{"formula": "tetragonal Fe4ZrN5", "sg": "I-4, tetragonal", "xc": "r2SCAN", "net magnetic moment [μB/atom]": 0.00}
{"formula": "monoclinic Gd2Ge2WSiO12", "sg": "C2, monoclinic", "xc": "r2SCAN+U", "remark": "the magnetic order is undecided", "net magnetic moment [μB/atom]": 0.78}
{"formula": "orthorhombic Hf2TiB4", "sg": "Immm, orthorhombic", "xc": "r2SCAN", "net magnetic moment [μB/atom]": 0.00}
{"formula": "trigonal caesium hexafluorohafnate", "sg": "P-3m1, trigonal", "xc": "r2SCAN0", "net magnetic moment [μB/atom]": 0.00}
{"formula": "cubic U3Ni3Sb4", "sg": "I-43d, cubic", "xc": "r2SCAN+rVV10", "net magnetic moment [μB/atom]": 0.00}
{"formula": "rhombohedral Y3MnAu5", "sg": "R-3, rhombohedral", "xc": "PBE", "net magnetic moment [μB/atom]": 0.00}
{"formula": "orthorhombic Ga(OH)F2", "sg": "Pna21, orthorhombic", "xc": "PBE", "net magnetic moment [μB/atom]": 0.00}
{"formula": "CsAgSiCl6", "sg": "P21", "xc": "r2SCAN", "net magnetic moment [μB/atom]": 0.00}
{"formula": "orthorhombic TaMn2B4", "sg": "Immm, orthorhombic", "xc": "r2SCAN", "net magnetic moment [μB/atom]": 0.66}
{"formula": "Zr6AlSi", "sg": "Pm-3", "xc": "r2SCAN", "net magnetic moment [μB/atom]": 0.18}
{"formula": "orthorhombic CsTaS3", "sg": "P212121, orthorhombic", "xc": "PBEsol", "net magnetic moment [μB/atom]": 0.00}
{"formula": "cubic Zr3W", "sg": "Pm-3n, cubic", "xc": "PBE", "net magnetic moment [μB/atom]": 0.00}
{"formula": "MnOsO4", "sg": "P21/c", "xc": "r2SCAN+U", "net magnetic moment [μB/atom]": 0.51}
{"formula": "tetragonal Eu2ON", "sg": "P4/mmm, tetragonal", "xc": "r2SCAN", "net magnetic moment [μB/atom]": 3.25}
{"formula": "tetragonal YTa3C4", "sg": "P4/mmm, tetragonal", "xc": "r2SCAN", "net magnetic moment [μB/atom]": 0.00}
{"formula": "tetragonal BaMgGe", "sg": "P4/nmm, tetragonal", "xc": "r2SCAN", "net magnetic moment [μB/atom]": 0.00}
{"formula": "hexagonal KNbO2", "sg": "P63/mmc, hexagonal", "xc": "PBE", "net magnetic moment [μB/atom]": 0.00}
{"formula": "tetragonal Cs4CrP2Cl", "sg": "I4/m, tetragonal", "xc": "r2SCAN+rVV10", "remark": "the magnetic order is undecided", "net magnetic moment [μB/atom]": 0.38}
{"formula": "trigonal YCuSe2", "sg": "P3m1, trigonal", "xc": "r2SCANh", "net magnetic moment [μB/atom]": 0.00}
{"formula": "hexagonal Li2HgB2", "sg": "P-6m2, hexagonal", "xc": "PBE", "net magnetic moment [μB/atom]": 0.00}
{"formula": "DyWO4Cl", "sg": "C2/m", "xc": "r2SCAN+rVV10", "remark": "4f moments left out", "net magnetic moment [μB/atom]": 0.00}
{"formula": "cubic Rb2HfIrO6", "sg": "Fm-3m, cubic", "xc": "r2SCAN", "net magnetic moment [μB/atom]": 0.00}
{"formula": "orthorhombic K2Li3MnS4", "sg": "Ibam, orthorhombic", "xc": "r2SCAN", "net magnetic moment [μB/atom]": 0.00}
{"formula": "tetragonal Li8U3N8", "sg": "I-4m2, tetragonal", "xc": "r2SCAN", "net magnetic moment [μB/atom]": 0.05}